First-principles data

zinc-blende GaN in F-43m, +1.2% shear strain between [110] and [001] / hybrid DFT (HSE06) / computed E_g^dir 2.963 eV [measured: unstrained GaN (zincblende, F-43m): band gap = 3.3 eV (0 K, direct)]